TlFeBr3 in Pnma, (010) surface, 3.8 Å film
functional: DFT (PBEsol)
net magnetization: 0.80 μ_B/atom

Hg$_{2}$Cd$_{2}$S$_{3}$Se in Pm, monoclinic
functional: Stillinger-Weber (force field)
V/N: 25.7 A^3/atom

BiAg$_{14}$Au in Amm2, orthorhombic, neutral vacancy on the silver sublattice (site 1 of 7), 32-atom cell
functional: DFT (PBEsol)
density of electronic states g(E) within roughly 0.4 eV on either side of the Fermi level: 0.305 states/eV per atom

V5Si3 in I4/mcm, (101) surface, 10.4 Å film
functional: r2SCAN meta-GGA
mean NN distance: 2.437 Å
geometric slab thickness excluding atomic radii: 9.045 Å
shortest interatomic distance: 2.369 Å

Hg$_{5}$CdS$_{2}$Se$_{2}$Te$_{2}$ in C2, monoclinic
functional: Stillinger-Weber (force field)
isotropic shear modulus μ (Hill approximation): 18.71 GPa
polycrystalline Young's modulus (Hill): 49.98 GPa
highest Gamma-point phonon wavenumber of the calculated cell: 341.6 cm⁻¹
excess enthalpy over a mechanical mixture of Imm2 Cd$_{3}$SSeTe and Imm2 Hg$_{3}$SSeTe: -8.773 meV atom⁻¹
Hill-averaged Poisson ratio: 0.336
aggregate compressional wave velocity V$_{P}$: 3.138 km s⁻¹

galena (PbS) in Fm$\bar{3}$m, cubic
functional: DFT-LDA
calculated maximum bandgap in the neighbourhood of the Fermi energy: 0.369 eV
calculated energy gap between occupied and unoccupied states: 0.369 eV
experimental value: band gap = 0.41 eV (direct)

SnTe5 in P2/m
functional: r2SCAN meta-GGA
V/N: 33.1 A^3/atom

Sn$_{4}$Zn$_{4}$Ca$_{2}$SrBa in C2/m, monoclinic
functional: DFT (PBEsol)
ΔE$_{f}$: -0.54 eV atom⁻¹

Pd$_{3}$Ba$_{4}$ in I$\bar{4}$3d, cubic
functional: r2SCAN meta-GGA
lattice parameter along the a axis: 9.813 Å

Na$_{2}$O in P4$_{2}$/mnm, tetragonal
functional: PBE0
calculated VBM–CBM gap: 3.09 eV

AlIn$_{3}$N$_{2}$As$_{2}$ in Cm, monoclinic
functional: r2SCAN+rVV10
density of electronic states g(E) within roughly 0.4 eV on either side of the Fermi level: 0.115 states/eV per atom

Au$_{4}$Nb (10$\bar{1}$1) surface in R$\bar{3}$m, rhombohedral, 10.0 Å film
functional: DFT-LDA
workfunction: 4.90 eV

hexagonal Fe$_{3}$Ge, manganese atom occupying a germanium lattice site, 1 in 6
functional: HSE06 hybrid DFT
density of electronic states g(E) within roughly 0.4 eV on either side of the Fermi level: 0.342 states/eV per atom
spin polarization near E$_{F}$: -35.84 %
total magnetic moment per cell: 57.88 μB
highest spin moment of any atom: 4.020 μB

Cu$_{6}$Pd$_{6}$Ca in C2/m, monoclinic, neutral vacancy on the palladium sublattice (site 1 of 3), 26-atom cell
functional: DFT (PBEsol)
density of electronic states g(E) within roughly 0.4 eV on either side of the Fermi level: 0.401 states/eV per atom

BaGe$_{3}$ in I4/mmm, tetragonal
functional: MACE-MPA-0 (machine-learned potential)
bulk modulus K: 45 GPa

SnRa$_{2}$ in Fm$\bar{3}$m, cubic
functional: SCAN+rVV10
remark: doubtful: the gap is so narrow that the bands may be crossed or inverted
calculated lowest direct band-gap energy E$_{dir}$: 0.232 eV

Sc$_{6}$Te$_{3}$SeS$_{2}$ in C2/m, monoclinic, neutral scandium-on-tellurium antisite defect (site 2 of 2), 36-atom cell, from the pure elements
functional: PET-OMat-S (machine-learned potential)
E$_{f}$: 4.28 eV

AuKRbAs (110) surface in Ama2, orthorhombic, 4.9 Å film
functional: DFT (PBEsol)
VBM depth below vacuum: 2.40 eV

AlTi$_{2}$C MAX phase, scandium atom occupying a titanium lattice site, 6.25% Sc
functional: r2SCAN+D3(BJ)-ATM
density of electronic states g(E) within roughly 0.4 eV on either side of the Fermi level: 0.381 states/eV per atom

SiGe in R3, rhombohedral, neutral vacancy on the germanium sublattice (next to 4 Si), 32-atom cell
functional: DFT-LDA
calculated energy gap between occupied and unoccupied states: 0.000 eV

RuZr$_{3}$O (110) surface in Cmcm, orthorhombic, 6.3 Å film
functional: HSE06 hybrid DFT
workfunction: 3.02 eV

Mg4Au2Zn in R-3m, neutral Au vacancy, 28-atom cell
functional: r2SCAN meta-GGA
density of electronic states g(E) within roughly 0.4 eV on either side of the Fermi level: 0.312 states/eV per atom

InCu$_{3}$ in P6$_{3}$/mmc, hexagonal, mercury atom occupying an indium lattice site, 1 in 6
functional: DFT-LDA
remark: doubtful: it includes the strain energy of another functional's geometry
substitution energy: 0.37 eV

AlMgNO in Pca2$_{1}$, orthorhombic, gallium atom occupying an aluminum lattice site, 25% Ga
functional: DD-PBE0
calculated maximum bandgap in the neighbourhood of the Fermi energy: 5.145 eV
calculated energy gap between occupied and unoccupied states: 5.145 eV

NiPd2Cd4 in I4/mmm
functional: DFT (PBEsol)
remark: doubtful: the cell and its end members may not have kept one structure
excess enthalpy over a mechanical mixture of Immm Pd$_{3}$Cd$_{4}$ and Immm Ni$_{3}$Cd$_{4}$: 7.866 meV atom⁻¹

Al$_{6}$Ga$_{2}$Fe (10$\bar{1}$0) surface in P$\bar{6}$2m, hexagonal, 18.2 Å film
functional: WC
net magnetization: 0.05 μ_B/atom

Sn$_{2}$Cu$_{4}$Sr (101) surface in I4/mcm, tetragonal, 8.4 Å film
functional: r2SCAN meta-GGA
γ$_{surf}$: 0.97 J m⁻²

BiPu in Fm$\bar{3}$m, cubic, tungsten atom occupying a plutonium lattice site, 1 in 16
functional: r2SCAN meta-GGA
remark: doubtful: it includes the strain energy of another functional's geometry
substitution energy: 4.65 eV

Cu$_{2}$Mn$_{2}$N in P4/mmm, tetragonal
functional: optB86b-vdW
density of electronic states g(E) within roughly 0.4 eV on either side of the Fermi level: 0.670 states/eV per atom
spin polarization near E$_{F}$: -39.08 %
highest spin moment of any atom: 3.715 μB

Al$_{2}$Ca$_{6}$O in C2/m, monoclinic, neutral vacancy on the aluminum sublattice, 36-atom cell, from the pure elements
functional: r2SCAN meta-GGA
E$_{f}$: 1.17 eV

monoclinic AlNbO4 in C2/m, Ta substituting for Al, 1 in 6
functional: HSE06 hybrid DFT
remark: doubtful: a hybrid seldom loses a moment, so this one has probably kept a false state from its start
calculated maximum bandgap in the neighbourhood of the Fermi energy: 3.788 eV
calculated energy gap between occupied and unoccupied states: 1.685 eV
total magnetic moment per cell: 0.000 μB
highest spin moment of any atom: 0.447 μB

Ba$_{2}$CN$_{2}$Br$_{2}$ in C2/m, monoclinic, neutral native bromine interstitial, 28-atom cell, from the pure elements
functional: r2SCAN+rVV10
E$_{f}$: 0.01 eV